Simulation summary

[r2SCAN] Sc2CuAl3 intermetallic (Cm, No. 8): mean distance between the scandium site and the 16 closest atoms = 3.165 Å